{"compound": "HfZrO4", "space_group": "Pc, monoclinic", "system": "Rh_Hf center, polar orthorhombic phase, Hf and Zr in alternate (001) planes, charge +1, spin 1, about C1 symmetry, nucleus: Hf with 7 O at 2.02 to 2.40 Å, 3.43 Å from the atom with the most spin", "method": "DFT-HSE06", "Voronoi atomic spin population ρ [electrons]": 0.001}
{"compound": "SnF4(001) surface", "system": "reaction Sn* + 4 F* + 2 CH3COOH(g) → Sn vacancy + SnF2(CH3COO)2(g) + 2 HF(g) at a top Sn atom (originally bonded to 6 F), 1.65 nm² cell", "method": "ωB97M-V//r²SCAN+rVV10", "remark": "r2SCAN+rVV10 missed its lab check on which materials etch", "energy of the overall reaction per atom removed [eV]": 3.62}
{"compound": "hydroxylated (001) face of anatase-phase TiO2 bearing 4.7 terminal OH groups per square nanometer", "system": "Si atom (bonded to 2 N and 2 C) of intact adsorbed SiMe2(NMe2)2, coverage 0.78 per nm²", "method": "HSE06 ΔSCF on r²SCAN+rVV10 geometries", "remark": "its lab check passed, but had no case like this; the real surface's full reconstruction is left out; at best metastable, as a reacted form is lower", "binding energy E_b of the silicon 2p3/2 level with respect to the vacuum level of the surface without adsorbates (calibrated to one measured line) [eV]": 106.19}
{"compound": "wurtzite AlN", "space_group": "P63mc, hexagonal", "system": "Cl_N center, net spin 0 μB at charge +2 and 1 μB at charge +1", "method": "r²SCAN + one-dimensional multiphonon theory with HSE06 coupling", "remark": "from an extrapolated curve; near or past the s-wave limit, so it only shows fast capture; such values missed their lab check badly, and real capture can be far faster", "direct MPE electron capture cross section at 300 K (initial charge +2) [cm²]": 2.6e-12}
{"compound": "Al:Hf0.5Zr0.5O2 in the antipolar Pbca phase, 6.25 cation% Al, with compensating V_O on 1.56% of O sites", "system": "clamped to the polar phase's (001) plane at +1% biaxial strain, in its own lowest orientation, one quasi-random Hf15Zr15Al2O63 cell", "method": "r²SCAN+rVV10", "remark": "not checked against measurements", "smallest pseudocubic lattice constant [Å]": 4.959, "intermediate pseudocubic lattice parameter [Å]": 5.069, "longest pseudocubic axis [Å]": 5.293}
{"compound": "diamond cubic Si", "space_group": "Fd-3m", "system": "S on Si's site next to interstitial N, charge 0, spin 1/2, about Cs symmetry, nucleus: Si with 4 Si at 2.36 to 2.37 Å, 3.8 Å from the atom with the most spin, mean of 2 alike", "method": "DD-PBE0 on HSE06 geometries", "remark": "the cell is far too small for this state; the isotropic part lacks core polarization", "isotropic hyperfine interaction with the ²⁹Si nucleus [MHz]": -21.3, "anisotropic ²⁹Si hyperfine constant b (A∥ = a + 2b) [MHz]": -0.92}
{"compound": "product complex of the gas-phase abstraction V(N(CH3)2)4 + OH → V(CH3NCH2)(N(CH3)2)3 + H2O", "system": "triplet", "method": "r²SCAN-D4//ωB97X-D3(BJ)", "remark": "not checked against measurements", "ΔH_298 with respect to the isolated reactants [kJ mol⁻¹]": -146.8}
{"compound": "perovskite cell of 8 CaTiO3 units with 1 of its calcium atoms replaced by zinc", "system": "stress-free, space group Pm, pseudocubic axes a ≤ b ≤ c, single domain at 0 K and fixed strain", "method": "DFT (LDA)", "remark": "the same calculation in r2SCAN+rVV10 missed its lab check; the perovskite cell's tilts and polarity may come from its cation order; the cell is polar, so this may be a frozen ferroelectric's response; r2SCAN+rVV10 overestimates undoped CaTiO3's permittivity", "ε_r along a between E = −1 and +1 MV/cm": 100, "induced polarization P_ind (1 MV/cm, E ∥ a, stiffer sense) [μC/cm2]": 7.50, "stored energy density ∫E dP from 0 to 1 MV/cm along a, in the stiffer sense [J/cm³]": 3.50, "induced polarization P_ind (1 MV/cm, E ∥ a, softer sense) [μC/cm2]": 10.06, "dielectric energy density under 1 MV/cm applied in the more polarizable sense along a [J/cm³]": 5.11}
{"compound": "tetragonal (P42/nmc) ZrO2 with Ho on 12.5% of the cation sites and compensating vacancies on 3.12% of the O sites", "system": "stress-free, one quasi-random Zr28Ho4O62 cell", "method": "r²SCAN+rVV10", "average Bader charge of Ho [e]": 2.23, "average Bader charge of Zr [e]": 2.69, "average Bader charge of O [e]": -1.36}
{"compound": "OH-terminated amorphous InGaZnO4 (6.9 OH nm⁻²)", "system": "band of the bend of OH bonded to Ga and In (the lower in wavenumber of 2 such; one mode per cell) at the reacting site before the step O-H* + Si(OEt)4 → O-Si(OEt)3* + EtOH, 1.2 nm² cell", "method": "rev-vdW-DF2", "remark": "such values missed their lab check in r2SCAN+rVV10; one small patch, and a learned potential made the glass; less sure, as it couples to atoms that were held", "harmonic frequency ω [cm⁻¹]": 392}
{"compound": "adsorbate-free monoclinic ZrO2(-111) surface", "system": "ordered monolayer of the phosphonic acid C12H24F3O3P (R-PO(OH)2 → RPO3H* + H*, R = 12,12,12-trifluorododecyl, H* on a surface anion), 4.51 molecules per nm², 2 per cell", "method": "optB88-vdW on rev-vdW-DF2 geometries", "remark": "not checked against measurements; a proton has passed between the heads, so the equation gives their average form", "per-molecule reaction energy ΔE_r (from the uncoated surface and gaseous reactant, ΔE_r < 0 favorable) [eV]": -3.88}
{"compound": "interstitial F in amorphous In-Ga-Zn oxide (In:Ga:Zn = 4:2:3)", "method": "HSE06 (relaxed in HSE06)", "remark": "a learned potential made the glass; not checked against measurements; a lower hop is often missed; one hop doesn't show how mobile it is", "σ(E_a) over sites, lowest single hop of F, q = -1 [eV]": 0.59}
{"compound": "ZrAl", "space_group": "Cmcm, orthorhombic", "system": "single additional Zr atom, having taken the site of one Al, which it pushed off", "method": "RPBE + defect scattering theory", "remark": "not checked against measurements; less reliable, as a host atom has left its site; may depend on the cell's size; another form may be the real one", "direction-averaged residual resistivity per atomic percent in the dilute limit [μΩ cm per at.%]": 60.2}
{"compound": "splitting of surface-bound AlI3 into adsorbed AlI2 and one iodine adatom on the aluminum-terminated (110) face of Al3Ta precovered with 7.2 bromine atoms per square nanometer", "system": "1.4 nm² cell", "method": "rev-vdW-DF2", "remark": "the layer has a lower arrangement that the search missed; the surface itself rearranges; counts from the reactant's rearranged layer; may include a further rebuilding of the surface", "d_TS(Al-I), breaking bond [Å]": 3.04, "rigid-slab imaginary frequency at the first-order saddle point, given as a positive number [cm⁻¹]": 12, "Bader charge on the adsorbate in the transition state (net) [e]": 0.07, "zero-point vibrational energy correction to the forward reaction barrier [eV]": -0.01}
{"compound": "Ca-doped tetragonal (P42/nmc) ZrO2 with Ca on 6.25% of cation sites and compensating vacancies on 3.12% of O sites", "system": "clamped to the polar phase's (111) plane at 0% biaxial strain, in its own lowest orientation, one quasi-random Zr30Ca2O62 cell", "method": "HSE06 on r²SCAN+rVV10 geometries", "remark": "not checked against measurements", "calculated electronic band gap (counting any defect levels) [eV]": 5.56}
{"compound": "amorphous indium gallium oxide with an atomic In:Ga ratio of 1:2", "system": "O atom (of those within 4 Å) whose 1s level changes most at an O vacancy holding two H (charge 0)", "method": "DFT-r2SCAN", "remark": "such values missed their lab check; a learned potential made the glass; some sites include a lasting rearrangement of the glass", "average magnitude of C_Q = e²qQ/h for ¹⁷O across 8 sites [MHz]": 4.27, "min abs(C_Q) of ¹⁷O over 8 sites [MHz]": 2.37, "upper end of the range of ¹⁷O C_Q magnitudes across 8 sites [MHz]": 5.91, "site-to-site variation in the absolute ¹⁷O quadrupole coupling constant C_Q (1σ, 8 sites) [MHz]": 1.25}